C8H7BrO2 in P-1, at 6 GPa by r2SCAN+D3(BJ) -> theoretical band gap 2.16 eV